- rhombohedral LaAlO3 (R-3c), Rh on La's site: r²SCAN (remark: this charge state isn't settled) Bader charge of the Rh atom (defect charge +3) 1.74 e
- tetragonal HfO2, rhodium incorporated on the hafnium sublattice (Rh_Hf): r²SCAN Bader charge of the Rh atom (defect charge +4) 2.06 e, Bader charge of the Rh atom (defect charge +3) 1.92 e, Bader charge of the Rh atom (defect charge +1) 1.88 e, Bader charge of the Rh atom (defect charge 0) 1.68 e, Bader charge of the Rh atom (defect charge -1) 1.40 e, Bader charge of the Rh atom (defect charge -2) 1.18 e
- ordered In0.75Al0.25As (P-43m, No. 215), rhodium incorporated on the aluminum sublattice (Rh_Al), ordered phase of the alloy: r2SCAN+rVV10 (remark: this charge state isn't settled) Bader charge of the Rh atom (defect charge 0) -0.01 e, Bader charge of the Rh atom (defect charge -1) 0.01 e
- zinc-blende CdS (F-43m), Rh on Cd's site: r²SCAN Bader charge of the Rh atom (defect charge +2) 0.66 e, Bader charge of the Rh atom (defect charge +1) 0.65 e, Bader charge of the Rh atom (defect charge 0) 0.63 e
- rutile F2Mg, rhodium incorporated on the magnesium sublattice (Rh_Mg): r²SCAN Bader charge of the Rh atom (defect charge +2) 2.05 e, Bader charge of the Rh atom (defect charge +1) 1.71 e, Bader charge of the Rh atom (defect charge 0) 1.30 e, Bader charge of the Rh atom (defect charge -1) 0.77 e